{"formula": "Mo3S5Se3Ta", "sg": "Pm, No. 6", "case": "Cl replacing S (Cl_S) (site 3 of 5), 10% Cl-doped", "xc": "vdW-DF-cx", "remark": "doubtful", "density of states within about 0.4 eV of the Fermi energy [states/eV per atom]": 0.150}